First-principles data

Q: What does HSE give for RbHgMnBr5 (C2/c)?
A: The computed band gap is 2.5 eV.

Task: estimate the HSE result for Ce₂VO₂Se₂ (C2/m).
Answer: computed band gap 2.0 eV

Q: What does r²SCAN+rVV10 give for Na₂InCl₅ (Cmcm)?
A: The computed band gap is 3.5 eV.

Task: estimate the r²SCAN result for K3PaO4 (Cmmm).
Answer: computed band gap 3.4 eV

Q: What does HSE give for Bi₃MnSe₆ (P2₁/m)?
A: The computed band gap is 0.0 eV.

Task: estimate the HSE result for (H₃O)Al(H₅O₂)F₅·2H₂O (Pc).
Answer: computed band gap 8.5 eV

Task: estimate the HSE result for K6PbI8 (Fm-3m).
Answer: computed band gap 4.2 eV

Q: What does HSE give for Rb2Li2ZrTe4 (C222)?
A: The computed band gap is 2.2 eV.

Task: estimate the HSE result for Tb₃GaO₆ (Cmc2₁) (remark: 4f levels left out).
Answer: computed band gap 5.3 eV

Q: What does HSE give for ScCrFe (C2/m)?
A: The computed band gap is 0.0 eV.

Task: estimate the r²SCAN+rVV10 result for C14H18BrNO4S (P21).
Answer: computed band gap 4.4 eV

Q: What does HSE give for YZr₅Si₅O₂₀(PO₄) (C222)?
A: The computed band gap is 5.8 eV.

Q: What does HSE give for ordered Hf₀.₈Ti₀.₂C (I4/m)?
A: The computed band gap is 0.0 eV.

Task: estimate the HSE result for Cs3Ag2SrBr9 (P-3m1).
Answer: computed band gap 0.0 eV

Q: What does HSE give for half-Heusler TiNiGe (F4̄3m)?
A: The computed band gap is 0.8 eV.

Task: estimate the HSE result for C11H12O5N2 (P1).
Answer: computed band gap 3.7 eV